DFT results

| compound | symmetry | functional | result |
|---|---|---|---|
| monoclinic ordered CaAuIn$_{1.5}$Al$_{0.5}$ | Cm, #8 | r2SCAN meta-GGA | ħω_p (intraband, unscreened) 4.49 eV; lowest bare plasma energy over all polarisations 4.00 eV; lowest plasmon frequency 11.76 eV; Q$_{LSP}$ (−ε′/ε″) at 633 nm 0.07; solar absorptance of an opaque sample 40 %; luminous transmittance of a 10 nm thick film 20 % |
| orthorhombic scandium zirconium phosphide ScZr$_2$P | Cmcm, #63 | r2SCAN meta-GGA | shear modulus 55.4 GPa; Young's modulus E 141 GPa; Poisson ratio 0.27; ρ$_{calc}$ 5.30 g/cm3; B 101 GPa; universal anisotropy index A^U 0.47 |